First-principles data

HISS gives H_i in amorphous InGaZnO4 with a low mass density of 4.75 g/cm³ (remark: a learned potential made the glass; not checked against measurements; some of its traps are shallow in r2SCAN, and may ionise in a larger cell) a standard deviation σ across sites of the energy of H bound as O–H beside two trapped electrons with respect to hydridic H, both at charge -1 of 0.50 eV.